Within optB88-vdW, Ti2C in Fd-3m is found to have a density of 4.48 g/cm³, an energy above competing phases of 12 meV/atom and a states at Fermi level of 0.38 per eV per atom. Within r2SCAN, Er4BSe3 in Cmmm is found to have a density of 8.60 g/cm³, an energy above competing phases of 11 meV/atom and a states at Fermi level of 0.23 per eV per atom. ordered Mg0.5Cd0.5SiP2 in I-4 was studied in r2SCAN, where its density equals 3.13 g/cm³, its energy above competing phases equals -2 meV/atom and its cohesive energy equals 3.62 eV/atom. Zn4OS3 in P-43m was studied in r2SCAN, where its density equals 4.47 g/cm³, its energy above competing phases equals 79 meV/atom and its cohesive energy equals 3.27 eV/atom. LaTiTaO6 in Pna21 was studied in r2SCAN, where its density equals 6.80 g/cm³, its energy above competing phases equals -20 meV/atom and its cohesive energy equals 7.21 eV/atom. Within r2SCAN+rVV10, Dy2GeO5 in C2/c is found to have a density of 7.25 g/cm³ and an energy above competing phases of 19 meV/atom. Ti2Al4C5 in R-3m was studied in r2SCAN, where its density equals 3.65 g/cm³, its energy above competing phases equals 73 meV/atom, its cohesive energy equals 6.05 eV/atom and its states at Fermi level equals 0.18 per eV per atom. Within r2SCAN, Pb3GeO8 in Immm is found to have a density of 8.87 g/cm³, an energy above competing phases of 74 meV/atom, a cohesive energy of 4.03 eV/atom and a states at Fermi level of 0.02 per eV per atom. Within rev-vdW-DF2, Ti2Ge in P-62m is found to have a density of 5.78 g/cm³, an energy above competing phases of 0 meV/atom and a states at Fermi level of 0.60 per eV per atom. Ba2SrZn2P4 in C2/m was studied in r2SCAN, where its density equals 4.59 g/cm³, its energy above competing phases equals 4 meV/atom and its cohesive energy equals 3.51 eV/atom. Within PBEsol, Hf5GaSn3 in P63/mcm is found to have a density of 12.05 g/cm³, an energy above competing phases of -58 meV/atom and a states at Fermi level of 0.58 per eV per atom. Within r2SCAN, Co7Al3 in P4/mmm is found to have a density of 7.28 g/cm³, an energy above competing phases of 30 meV/atom, a cohesive energy of 4.68 eV/atom and a states at Fermi level of 0.69 per eV per atom. Within r2SCAN, Ca3SnSe4 in P4/mmm is found to have a density of 4.34 g/cm³, an energy above competing phases of 22 meV/atom and a cohesive energy of 4.29 eV/atom. Ca6SnO8 in Fm-3m was studied in r2SCAN+rVV10, where its density equals 3.79 g/cm³, its energy above competing phases equals 23 meV/atom and its cohesive energy equals 5.66 eV/atom. Within r2SCAN, InAl2N3 in P63mc is found to have a density of 4.84 g/cm³, an energy above competing phases of 115 meV/atom and a cohesive energy of 5.00 eV/atom. Y3CoO6 in R-3 was studied in r2SCAN, where its density equals 5.40 g/cm³, its energy above competing phases equals 66 meV/atom and its cohesive energy equals 6.59 eV/atom.